| Crystal | Case | Method | Remark | Result |
|---|---|---|---|---|
| wurtzite AlN | Si–Ge complex (SiAl–GeAl), charge -1, spin 1/2, about Cs symmetry, nucleus: Al with 4 N at 1.87 to 1.90 Å, 5.12 Å from the atom with the most spin, mean of 2 alike | PBEsol on HSE06 geometries | this charge is never the stable one | ²⁷Al quadrupolar coupling constant 2.05 MHz; N↑ − N↓ in the atom's Voronoi cell 0.006 electrons |
| alpha-Al₂O₃ | Cr incorporated on the Al sublattice (CrAl), charge -2, spin 5/2, about C3 symmetry, nucleus: Al with 6 O at 1.78 to 2.02 Å, 3.01 Å from the atom with the most spin, mean of 3 alike | HSE06 | - | ²⁷Al quadrupolar coupling constant -6.11 MHz; EFG asymmetry parameter η 0.53; N↑ − N↓ in the atom's Voronoi cell 0.009 electrons; p-orbital spin population in the atom's PAW sphere 0.001 electrons; atomic d spin population ρ_d (PAW sphere) 0.002 electrons |